[DFT (PBEsol)] Fe (space group Im-3m), cleavage through a sheet of Sb on Fe sites in the (110) plane, 4.55 Sb per nm² or 1 per 4 primitive cells of the plane, neutral cell, cut between atomic planes 1.97 Å apart (remark: this method missed its lab check): change in relaxed cleavage energy per antimony atom (energy of segregation from the crystal to the cleaved surface, negative means embrittlement) = -2.58 eV, relative change in relaxed work of separation with respect to the pure crystal = -32.0 %
[HSE06-D3//r²SCAN+rVV10] InCl3 adsorbed on hydroxylated anatase TiO2(001), with 4.7 terminal OH per nm², coverage 0.78 per nm², intact (remark: not checked against measurements; the real surface's reconstruction is left out; counts from the monomer, though the vapour can be largely dimers): E_ad (negative values indicate attraction to the surface) = -1.89 eV
[r²SCAN+rVV10//rev-vdW-DF2] reaction Nb(CH3O)5(g) + 8 SiH2I2(g) → NbSi2(s) + 5 SiI3OCH3(g) + SiH3I(g) + 13/2 H2(g) (remark: this method missed its lab check, putting depositions too far uphill): reaction energy without zero-point or thermal corrections = -3.38 eV, reaction Gibbs energy at 200 °C with all gaseous species at partial pressures of 1 bar = -4.83 eV, reaction Gibbs energy at 300 °C with all gaseous species at partial pressures of 1 bar = -5.11 eV, reaction Gibbs energy at 400 °C with all gaseous species at partial pressures of 1 bar = -5.39 eV
[HISS] Ga on As's site near the interface of pseudomorphic Al0.25Ga0.75As on GaAs(001), 4.9 Å into the Al0.25Ga0.75As from interface 1, at a site bonded to 1 Al + 3 Ga, Fermi level at the VBM of GaAs, against α-Ga and grey As (remark: one site in one model; not converged with the cell's size; a hybrid's energy for a metal is a doubtful reference; not checked against measurements): formation energy of the defect with charge q = +2 = 3.18 eV
[TASK on r²SCAN+rVV10 geometries] shorted FeCAP made of (001)-oriented Pca21 Hf0.5Zr0.5O2 and W(110) electrodes, 8-cation-layer monodomain film, cation-ordered, sharp interfaces, bcc W electrodes strained to the film lattice, 1/2 excess F per terminal cation at the top interface, P referenced to cubic fluorite and directed away from the top electrode (remark: the same calculation in HSE06 missed its lab check): n-type SBH (polarization away from the interface) = 1.80 eV, electron Schottky barrier height with polarization pointing toward the interface = 2.27 eV, hole SBH at the interface on the tail side of the polarization vector = 3.55 eV, hole Schottky barrier height with polarization pointing toward the interface = 3.08 eV
[r2SCAN meta-GGA] an O vacancy near the interface of amorphous Al2O3 on amorphous InGaZnO4, 0.7 Å into the amorphous InGaZnO4 from interface 2, at a site bonded to 1 Al + 1 Ga + 1 In (remark: one site in one model; one charge is only metastable; the glass itself may hold the carrier; not converged with the cell's size; a lower structure may be missing; the same calculation in HSE06 missed its lab check): trap energy E_T − E_V for the +2/0 transition, with respect to the a-InGaZnO4 valence band = 2.09 eV
[r²SCAN+rVV10//rev-vdW-DF2] reaction NH3* → NH2* + H* on Ru(0001) precovered with 0.6 cymene per nm², 1.59 nm² cell, cymene: p-cymene (remark: the same calculation in rev-vdW-DF2 missed its lab check on clean surfaces' barriers; any barrier to entering the layer is left out): transition-state energy relative to the gas-phase reactant = 0.22 eV
[transition-state theory on optB88-vdW//r²SCAN+rVV10] amorphous HfO2 surface bearing 6.7 OH groups per nm², N,N-dimethylaniline adsorbed, supercell area 1.19 nm², p_gas = 10 Pa (remark: not checked against measurements; one patch of a glass that a learned potential made): log₁₀ of the equilibrium fractional surface coverage of the undissociated molecule at 250 °C, reactions excluded = -3.5
[r²SCAN+rVV10] polar orthorhombic (Pca21) ZrO2 with Sc on 6.25% of the cation sites and compensating vacancies on 1.56% of the O sites, (111) film at +2% biaxial strain, one quasi-random Zr30Sc2O63 cell: density = 5.746 g/cm3, ω_eff of the polar phonons = 277 cm⁻¹
[r²SCAN with HSE06 band edges] zinc-blende GaAs (space group F-43m), interstitial Pt (remark: a lower state may be missing): no-phonon line energy for electron trapping by the defect in charge state +1 = 1.16 eV
[DFT-LDA] a stack of MoS2, WS2 and MoS2 (bottom to top) in AbA BcB CbC stacking, sites lettered from the bottom, anions in capitals, strained to a common lattice (remark: not checked against measurements): calculated bandgap = 0.97 eV
[LAK on r²SCAN geometries] non-crystalline Ga-Zn oxide of metal composition Ga:Zn = 1:2, O atom (bonded to 1 Ga and 2 Zn; 2.81 Å from the defect) at an O vacancy (charge +2; the missing O was bonded to 2 Ga and 2 Zn; nearest metals Zn at 1.6 Å, Zn at 2.1 Å, Ga at 2.4 Å, Ga at 2.9 Å and Zn at 3.1 Å) (remark: such values missed their lab check; a learned potential made the glass; includes a lasting rearrangement of the glass): ¹⁷O C_Q = 3.36 MHz